Computed values

F-43m AlAs(110) on Fd-3m Lu2Ti2O7(110) by r2SCAN+rVV10 with HSE06 band edges => valence-band edge of AlAs above that of Lu2Ti2O7 1.44 eV, conduction-band edge of AlAs above that of Lu2Ti2O7 -0.85 eV
BaAu2P4 (001) on a cubic zinc sulfide (110) substrate by r2SCAN+rVV10 with HSE06 band edges => valence-band edge of BaAu2P4 above that of ZnS 1.14 eV, conduction-band edge of BaAu2P4 above that of ZnS -1.50 eV
lead telluride (111) on a magnesium antimonide (0001) substrate by r2SCAN+rVV10 with HSE06 band edges => valence-band edge of PbTe above that of Mg3Sb2 0.14 eV
hexagonal cadmium sulfide (10-10) on an AlInN2 (110) [wurtzite (10-10)] substrate by r2SCAN+rVV10 with HSE06 band edges => valence-band edge of CdS above that of AlInN2 0.47 eV, conduction-band edge of CdS above that of AlInN2 0.14 eV
ScAlN2 (100) [wurtzite (11-20)] on a Sr3As4 (010) substrate by r2SCAN+rVV10 with HSE06 band edges => valence-band edge of ScAlN2 above that of Sr3As4 -2.24 eV, conduction-band edge of ScAlN2 above that of Sr3As4 0.84 eV
magnesium fluoride (100) on an aluminum fluoride (01-12) substrate by r2SCAN+rVV10 with HSE06 band edges => valence-band edge of MgF2 above that of AlF3 -0.26 eV, conduction-band edge of MgF2 above that of AlF3 -1.37 eV
P-3m1 SrZn2P2(0001) on Fm-3m K2Pt(111) by r2SCAN+rVV10 with HSE06 band edges => valence-band edge of SrZn2P2 above that of K2Pt 0.61 eV, conduction-band edge of SrZn2P2 above that of K2Pt 0.23 eV
Pnnm Bi2O2S(021) on P3121 Te(10-10) by r2SCAN+rVV10 with HSE06 band edges => valence-band edge of Bi2O2S above that of Te -0.89 eV